DFT results

When a free-standing 2D crystal of zirconium disulphide in R-3m (5 layers) is calculated with PET-OMat-S+D3(BJ) (machine-learned potential), the cleavage energy is 0.42 J/m².